First-principles data

## CdMn2O4 (space group I4_1/amd, #141)
r2SCAN+U results
mean Bader basin volume (Cd): 16.4 Å³
mean Bader basin volume (Mn): 8.3 Å³
mean Bader basin volume (O): 12.8 Å³

## Sr2Rh2Cu (space group Immm, #71)
r2SCAN results
log moment slope with log volume: 2.24
hydrostatic bulk modulus: 67.8 GPa

## Na2SrHfS4 (space group P2/m)
r2SCAN shifted to the HSE06 gap results
refractive index at 589 nm (at 43° from a): 2.28
refractive index at 589 nm (along b): 2.50
refractive index at 589 nm (at 24° from c): 2.50

## BaSrSiO4 (space group P2_1/m, #11)
r2SCAN results
elastic constant (C11): 90.5 GPa
elastic constant (C12): 32.0 GPa
elastic constant (C13): 55.9 GPa
elastic constant (C22): 93.6 GPa
elastic constant (C23): 49.3 GPa
elastic constant (C33): 138 GPa

## Sc6FeSb2 (space group P-62m, #189)
r2SCAN results
mean Bader charge (Sc): 1.28 e
mean Bader charge (Fe): -3.38 e
mean Bader charge (Sb): -2.16 e

## CePdBi (space group F-43m, #216)
GW (G0W0@HSE06) results
calculated least direct gap: 0.85 eV
quasiparticle weight at valence top: 0.78
quasiparticle weight at conduction bottom: 0.77

## Sc3Ni2Ga (space group P4/mmm)
r2SCAN results
states at the Fermi level: 0.63 per eV per atom

## CrRh2Cu (space group P4/mmm, #123)
r2SCAN results
nearest neighbours (Cr–Rh): 2.61 Å
nearest neighbours (Rh–Cu): 2.63 Å

## La2Pt2Bi (space group P4/mbm, #127)
r2SCAN+rVV10 results
electrons per atom (filled shells, Bi 6s): 1.7
band centre from the Fermi level (filled shells, Bi 6s): -11.07 eV
electrons per atom (filled shells, Bi 6p): 3.3
band centre from the Fermi level (filled shells, Bi 6p): -2.73 eV

## YSc2Fe9 (space group R-3m, #166)
r2SCAN results
site moments (Y): -0.37 μB
site moments (Sc): -0.70 μB

## MgCr2O4 (space group Cmcm, #63)
r2SCAN results
mean spins with what they induce (Cr): 2.91 μB

## Hf6Sn2P (space group P-62m, #189)
r2SCAN results
mean Bader basin volume (Hf): 17.6 Å³
mean Bader basin volume (Sn): 28.6 Å³
mean Bader basin volume (P): 21.6 Å³

## TaNi2Ir (space group P4/mmm, #123)
r2SCAN results
states at the Fermi level: 0.21 per eV per atom

## YGaO3 (space group R-3c, #167)
r2SCAN shifted to the HSE06 gap results
refractive index at 589 nm (across c): 2.04
refractive index at 589 nm (along c): 1.97

## In2GaAs3 (space group I-4m2, #119)
r2SCAN+SOC results
valence spin splitting: 0.00 meV
valence spin splitting coefficient α: 0.05 eV Å
conduction spin splitting: 0.00 meV
conduction spin splitting coefficient α: 0.07 eV Å

## BaZn2SnSi (space group I4mm)
r2SCAN results
electrons per atom (filled shells, Sn 5p): 3.8
band centre from the Fermi level (filled shells, Sn 5p): -2.75 eV
electrons per atom (filled shells, Si 3p): 3.8
band centre from the Fermi level (filled shells, Si 3p): -2.95 eV

## Ni2Pt (space group Cmcm, #63)
r2SCAN results
states at the Fermi level per eV per atom of its element (Ni 3d): 1.26
states at the Fermi level per eV per atom of its element (Pt 5d): 0.72

## NbAs (space group P63/mmc)
r2SCAN results
permittivity at 633 nm (ε1): -1.7
permittivity at 633 nm (ε2): 19

## PdGaSn (space group F-43m, #216)
r2SCAN results
shear modulus: 24.3 GPa
Young's modulus: 67.2 GPa
Poisson ratio: 0.38
density: 8.19 g/cm³
hydrostatic bulk modulus: 96.1 GPa
universal anisotropy index: 0.17

## TaCoNiZn (space group F-43m)
r2SCAN results
states at the Fermi level: 0.20 per eV per atom

## VP2O7 (space group C2/c)
r2SCAN+U results
electron density of states mass: 13 m_e
effective density of conduction states at 300 K: 1.2e+21 per cm³
distance to the next conduction band of its spin: 0.07 eV
hole mass: 39 m_e
hole density of states mass: 18 m_e
effective density of valence states at 300 K: 1.9e+21 per cm³

## C12H8CuN8NiO4 (space group C2/c)
r2SCAN+rVV10 results
gap slope with pressure: -37.0 meV/GPa
calculated gap slope with log volume: 0.46 eV
calculated least direct gap slope with log volume: 0.06 eV
log moment slope with log volume: -0.03
hydrostatic bulk modulus: 12.4 GPa

## NaAlSi3O8 (space group P-1)
r2SCAN results
elastic constant (C11): 180 GPa
elastic constant (C12): 27.9 GPa
elastic constant (C13): 20.7 GPa
elastic constant (C22): 148 GPa
elastic constant (C23): 40.0 GPa
elastic constant (C33): 87.5 GPa

## Ba2ZnSi2 (space group C2/m, #12)
r2SCAN results
mean Bader charge (Ba): 1.15 e
mean Bader charge (Zn): -0.21 e
mean Bader charge (Si): -1.05 e